We ran r²SCAN on Y3ThCu8 in Pmm2 and found that its bulk modulus B is 84 GPa.

Experiment gives BaSi2 (Pnma) a formation enthalpy of -36.6 kcal/mol, or -0.529 eV/atom (298 K). When EuGe2-type barium silicide is calculated with r²SCAN, the formation energy from the elements is -0.42 eV per atom.

When ErIr2Al3 in P6/mmm is calculated with r²SCAN, the bulk modulus B is 155 GPa.

When Sc6Ta2C7 in Fm-3m is calculated with LDA, the theoretical density is 6.49 g/cc, the energy above the lowest-energy combination of other phases is 34 meV/atom and the total density of states (TDOS) at EF is 0.35 per eV per atom.

We ran r²SCAN on Sr3SbO in Pm-3m and found that its shear elastic modulus is 27 GPa and its Young's modulus of elasticity is 68 GPa.

When Na14Li in I4/m is calculated with r²SCAN, the net spin moment is 0.00 μB/atom.

When KAg3GaTa3O12 in R-3 is calculated with r²SCAN, the formation energy from the elements is -2.07 eV per atom.

We ran MS2 on Sr3Zn3Ge4O14 in P1 and found that its volume is 14.4 A^3/atom.

We ran r²SCAN on Li3LaAs2(0001) surface in R-3m (remark: may be polar) and found that its surface energy is 0.66 J/m².

When Y7AlW8O32 in P1 is calculated with r²SCAN+U, the formation energy from the elements is -2.85 eV per atom.

When CaSb6O4(PO4)4 in P-1 is calculated with r²SCAN, the bulk modulus B is 40 GPa.

When cadmium diarsenide(211) surface in I4122 is calculated with r²SCAN (remark: perhaps lowered by a distortion), the surface energy is 0.52 J/m².

We ran r²SCAN+rVV10 on Dy3CdO2(BH4)2Br3F2 in P3 and found that its volume is 13.2 A^3/atom.

When Ca20Si8O33(CO3)3 in P1 is calculated with BEEF-vdW, the calculated min. direct gap is 3.51 eV.

When Ta4VW2Sn2 in I4/mmm is calculated with r²SCAN, the shear elastic modulus is 46 GPa and the Young's modulus of elasticity is 125 GPa.

We ran r²SCAN on Sr2TiGeO6(101) surface in P4/mmm and found that its surface energy is 1.30 J/m².